HSEsol gives Li2SrAs2 (C2/m) a volume of 21 Å³ per atom.

PBE gives W2Ni3Os3 (P-6m2) a volume of 14 Å³ per atom.